We ran r2SCAN on austinite AsCaHO5Zn and found that its powder SHG coefficient is 0.29 pm/V, its maximum SHG coefficient d for parallel pump and harmonic polarizations is 0.40 pm/V and its Miller's delta is 0.026 pm/V.
We ran r2SCAN on LaN3O3SrTa2 (#1) and found that its powder SHG coefficient is 32.1 pm/V, its maximum SHG coefficient d for parallel pump and harmonic polarizations is 62.4 pm/V and its Miller's delta is 0.136 pm/V.
When In2Se3 (I41md) is calculated with r2SCAN, the powder SHG coefficient is 5.29 pm/V, the maximum SHG coefficient d for parallel pump and harmonic polarizations is 12.4 pm/V and the Miller's delta is 0.068 pm/V.
When Ag2Ga2STe3 (#5) is calculated with r2SCAN, the powder SHG coefficient is 83.5 pm/V, the maximum SHG coefficient d for parallel pump and harmonic polarizations is 116 pm/V and the Miller's delta is 0.164 pm/V.
When AlInN2 (#122) is calculated with r2SCAN, the powder SHG coefficient is 1.20 pm/V, the maximum SHG coefficient d for parallel pump and harmonic polarizations is 1.64 pm/V and the Miller's delta is 0.012 pm/V.
When CdZnS2 (Pmn21) is calculated with r2SCAN, the powder SHG coefficient is 6.40 pm/V, the maximum SHG coefficient d for parallel pump and harmonic polarizations is 12.8 pm/V and the Miller's delta is 0.073 pm/V.
When Al2BiSb (#122) is calculated with r2SCAN, the powder SHG coefficient is 88.6 pm/V, the maximum SHG coefficient d for parallel pump and harmonic polarizations is 121 pm/V and the Miller's delta is 0.066 pm/V.
When NaNbS6 (#9) is calculated with r2SCAN, the powder SHG coefficient is 7.00 pm/V, the maximum SHG coefficient d for parallel pump and harmonic polarizations is 11.1 pm/V and the Miller's delta is 0.060 pm/V.
We ran r2SCAN on Cu2MgSiS4 (Pmn21) and found that its powder SHG coefficient is 2.70 pm/V, its maximum SHG coefficient d for parallel pump and harmonic polarizations is 4.44 pm/V and its Miller's delta is 0.021 pm/V.
We ran r2SCAN on Ag3FO4S (#215) and found that its powder SHG coefficient is 0.39 pm/V, its maximum SHG coefficient d for parallel pump and harmonic polarizations is 0.53 pm/V, its optical refractive index is 1.851 and its Miller's delta is 0.027 pm/V.
When Cd3MgS4 (#215) is calculated with r2SCAN, the powder SHG coefficient is 7.92 pm/V, the maximum SHG coefficient d for parallel pump and harmonic polarizations is 10.8 pm/V, the optical refractive index is 2.224 and the Miller's delta is 0.129 pm/V.
We ran r2SCAN on AuInTe2 (#121) and found that its powder SHG coefficient is 53.4 pm/V, its maximum SHG coefficient d for parallel pump and harmonic polarizations is 73.0 pm/V and its Miller's delta is 0.122 pm/V.
We ran r2SCAN on LaNb3O9 (#5) and found that its powder SHG coefficient is 9.57 pm/V, its maximum SHG coefficient d for parallel pump and harmonic polarizations is 15.2 pm/V and its Miller's delta is 0.124 pm/V.
We ran r2SCAN on Pb2TeO5 (C2/c) and found that its powder SHG coefficient is 0.00 pm/V and its maximum SHG coefficient d for parallel pump and harmonic polarizations is 0.00 pm/V.
We ran r2SCAN on Ba4OPSb (#107) and found that its powder SHG coefficient is 17.5 pm/V, its maximum SHG coefficient d for parallel pump and harmonic polarizations is 34.0 pm/V and its Miller's delta is 0.062 pm/V.
When AsFMg2O4 (#9) is calculated with r2SCAN, the powder SHG coefficient is 0.18 pm/V, the maximum SHG coefficient d for parallel pump and harmonic polarizations is 0.33 pm/V and the Miller's delta is 0.041 pm/V.
We ran r2SCAN on In2SSe3Zn (#1) and found that its powder SHG coefficient is 28.3 pm/V, its maximum SHG coefficient d for parallel pump and harmonic polarizations is 42.2 pm/V and its Miller's delta is 0.165 pm/V.
When BO3Sm (#2) is calculated with r2SCAN, the powder SHG coefficient is 0.00 pm/V and the maximum SHG coefficient d for parallel pump and harmonic polarizations is 0.00 pm/V.
When BaCaMgSb2 (#36) is calculated with r2SCAN, the powder SHG coefficient is 18.3 pm/V, the maximum SHG coefficient d for parallel pump and harmonic polarizations is 32.5 pm/V and the Miller's delta is 0.034 pm/V.
When 6H-CdI2 (#156) is calculated with r2SCAN, the powder SHG coefficient is 1.59 pm/V, the maximum SHG coefficient d for parallel pump and harmonic polarizations is 1.90 pm/V and the Miller's delta is 0.028 pm/V.
We ran r2SCAN on As2SSe2 (#160) and found that its powder SHG coefficient is 267 pm/V, its maximum SHG coefficient d for parallel pump and harmonic polarizations is 386 pm/V and its Miller's delta is 0.020 pm/V.
When Ag2MgS4Si (#82) is calculated with r2SCAN, the powder SHG coefficient is 3.83 pm/V, the maximum SHG coefficient d for parallel pump and harmonic polarizations is 5.23 pm/V and the Miller's delta is 0.050 pm/V.
We ran r2SCAN on Ca2YSbO6 (R3) and found that its powder SHG coefficient is 1.06 pm/V, its maximum SHG coefficient d for parallel pump and harmonic polarizations is 1.63 pm/V and its Miller's delta is 0.058 pm/V.
When C2N2O2Sr (#161) is calculated with r2SCAN, the powder SHG coefficient is 2.27 pm/V, the maximum SHG coefficient d for parallel pump and harmonic polarizations is 3.29 pm/V and the Miller's delta is 0.281 pm/V.